compound; system; theory; remark; result
Si vacancy near the interface of SiO2 on the (1-100) face of 4H-SiC; in 4H-SiC, 5.6 Å from interface 2, site coordinated by 4 C; hybrid DFT (HSE06); one site in one model; "total spin magnetization in charge state -1 3 μB; shortest C···C separation across the vacancy, charge state -1 3.31 Å; Hirshfeld spin on the main spin-bearing atom, C, q = -1 0.49 μB"
B at the Si site with added H near the SiO2/Si(001) interface, interface structure 3; 1.8 Å from interface 1 on the Si side; hybrid DFT (HSE06); "one site in one model; the passivant doesn't stay bonded at the defect; its depth differs with its charge"; total spin magnetization in charge state 0 0.00 μB